- rhombohedral ordered AlAs0.5P0.5 [R-3m]: r²SCAN lowest optical phonon at the zone centre (negative if imaginary) 129.6 cm⁻¹
- zinc-blende ZnS: revPBE+D3(BJ) hole mass (harmonic mean over directions) 0.377 m_e; vs measured: hole mass 0.59 m_e (zincblende, 300 K)
- rock-salt cadmium monosulfide: PET-OMat-S (machine-learned potential) energy relative to the wurtzite structure 136.7 meV/atom
- ZnTe [F-43m], +0.5% biaxial strain in the (111) plane: CHGNet 0.3.0 (machine-learned potential) energy relative to the unstrained cell 0.206 meV/atom, mean in-plane stress, positive in tension 0.239 GPa
- trigonal intermetallic RuMo [P-3m1], at the lattice parameters of RuIr: GGA-PBEsol mean distance to the nearest neighbour 2.603 Å, mean distance from the Mo site to its 12 nearest neighbours 2.712 Å
- Sc2GaAlN4 [R3m]: TPSS formation energy -1.31 eV/atom
- defect chalcopyrite zinc aluminum selenide: PET-OMAD-S (machine-learned potential) bulk modulus 41 GPa; vs measured: bulk modulus 43.7 GPa (defect chalcopyrite, second-order Birch-Murnaghan fit, high-pressure X-ray diffraction)
- hexagonal BeHfSi (beryllium hafnium silicide) [P63/mmc]: GGA-PBEsol elastic constant C44 148.2 GPa, Poisson's ratio (Hill average) 0.181, longitudinal speed of sound in a polycrystal 6.113 km/s, transverse speed of sound in a polycrystal 3.815 km/s, elastic Debye temperature 521.7 K
- trigonal YScN2 (yttrium scandium nitride) [P3m1]: PET-OMAD-S (machine-learned potential) shear modulus (Hill average) 53.31 GPa, Young's modulus (Hill average) 141.8 GPa, elastic constant C11 193.2 GPa, elastic constant C12 145.9 GPa, elastic constant C13 92.38 GPa, elastic constant C33 207.7 GPa
- half-Heusler ZrCoBi: GW (G0W0@PBE) computed smallest direct gap 1.789 eV
- zinc-blende ZnSe [F-43m], at 1 GPa: mBJ computed smallest direct gap 2.922 eV; vs measured: ZnSe (cubic, F-43m) at ambient pressure: band gap 2.67 eV (300 K)
- hexagonal osmium (Os) [P63/mmc], -1.6% isotropic strain within the (0001) plane: GGA-PBEsol resistivity from phonons at 300 K (in the basal plane) 6.643 μΩ cm, resistivity from phonons at 300 K (along c) 5.211 μΩ cm, electron-phonon coupling constant λ 0.394, electrons' mean free path at 300 K 9.611 nm; vs measured: Os (P63/mmc): electron–phonon coupling constant 0.382 (by McMillan's formula, from measured Tc and Debye temperature, Coulomb pseudopotential 0.122, McMillan equation); unstrained Os (hcp, P63/mmc): resistivity 9.66 μΩ cm (298 K); unstrained Os (hexagonal, P63/mmc): resistivity 9.52 μΩ cm
- half-Heusler ScNiSb [F-43m], +1% isotropic strain within the (111) plane: GGA-PBEsol (remark: doubtful: the gap is so narrow that the bands may be inverted) mean electron effective mass 0.82 m_e
- tetragonal NbSiAs [P4/nmm], -1% isotropic strain within the (001) plane: r²SCAN density of states within about 0.2 eV of the Fermi level 0.193 states/eV per atom, Drude plasma energy (mean over directions) 2.033 eV, Drude plasma energy (in the basal plane) 2.179 eV, Drude plasma energy (along c) 1.705 eV, resistivity times mean free path, ρλ (mean over directions) 54.70 10⁻¹⁶ Ω m², resistivity times mean free path, ρλ (in the basal plane) 46.95 10⁻¹⁶ Ω m²
- beta-dimagnesium silicide: B3LYP computed band gap 1.21 eV; vs measured: band gap 0.77 eV (cubic)
- hexagonal niobium monophosphide (NbP) [P-6m2]: PET-OMAD-S (machine-learned potential) elastic constant C44 170.1 GPa, Poisson's ratio (Hill average) 0.258, longitudinal speed of sound in a polycrystal 6.844 km/s, transverse speed of sound in a polycrystal 3.908 km/s, elastic Debye temperature 518.2 K